Computed values

CuK3Cs2Sb2 (R-3m) by r2SCAN+rVV10 → theoretical min. direct gap 1.64 eV, theoretical E_g (with SOC) 1.40 eV
VTl2RbBr6 (R-3) by hybrid DFT (HSE06) → theoretical min. direct gap 2.59 eV, theoretical E_g (with SOC) 2.48 eV
RbPuSnTe3 (P21/m) by hybrid DFT (HSE06) → theoretical min. direct gap 1.21 eV
Cs4NiAs2 (R-3m) by hybrid DFT (HSE06) → theoretical min. direct gap 1.80 eV
CsF4 (P21/c) by hybrid DFT (HSE06) → theoretical min. direct gap 4.12 eV, theoretical E_g (with SOC) 4.12 eV
PtSrF6 (P-31c) by hybrid DFT (HSE06) → theoretical min. direct gap 4.90 eV, theoretical E_g (with SOC) 4.71 eV, theoretical smallest same-k valence-to-conduction gap with SOC 4.72 eV
C12H11N3O7 (P-1) by hybrid DFT (HSE06) → theoretical min. direct gap 3.11 eV, theoretical E_g (with SOC) 3.08 eV
C30H38N6O2 (P-1) by hybrid DFT (HSE06) → theoretical min. direct gap 1.72 eV, theoretical E_g (with SOC) 1.66 eV